Simulation summary

crystal	theory	remark	log10 of the forward rate constant in s⁻¹ at 200 °C	log10 of the forward rate constant in s⁻¹ at 300 °C	log10 of the forward rate constant in s⁻¹ at 400 °C	log10 of the reverse rate coefficient in s⁻¹ per surface site at 300 °C, for unit coverages of the reacting species
elementary step CH3C(O)2CHC(C)O* + * → CH3C(CH)(O)O* + CCO* on Ru(10-11)	harmonic transition-state theory on optB88-vdW//rev-vdW-DF2	the same calculation in rev-vdW-DF2 missed its lab check on barriers	2.5	4.6	6.0	1.3
Mo(cyclo-C(CH2)CHCHCHCHCH)* → Mo* + cyclo-C(CH2)CHCHCHCHCH* on Mo(110)	harmonic transition-state theory on optB88-vdW//rev-vdW-DF2	the same calculation in rev-vdW-DF2 missed its lab check on barriers	6.3	7.4	8.2	6.2